Computed values

[r2SCAN meta-GGA] GaAl14Ge (Amm2): interband imaginary permittivity ε″ at 0.5 eV = 277, interband imaginary permittivity ε″ at 0.75 eV = 162, interband imaginary permittivity ε″ at 1 eV = 98, interband imaginary permittivity ε″ at 1.25 eV = 71, interband imaginary permittivity ε″ at 1.5 eV = 47, interband imaginary permittivity ε″ at 2 eV = 20